Computed values

amorphous InGaZnO4 of low density (5.53 g/cm³), Ga atom (neighbours O at 1.80, 1.81, 1.84 and 1.95 Å; nearest metal Zn at 3.06 Å; 2.32 Å from the defect) at interstitial H (charge +1; as a hydroxyl; nearest metals Ga at 2.3 Å, Zn at 2.6 Å, Zn at 2.9 Å, Zn at 3.6 Å and Zn at 3.6 Å) by LAK on r²SCAN geometries (remark: such values missed their lab check; a learned potential made the glass; includes a lasting rearrangement of the glass) -> ⁷¹Ga quadrupolar coupling constant C_Q 22.6 MHz, asymmetry η_Q of the quadrupole coupling tensor 0.32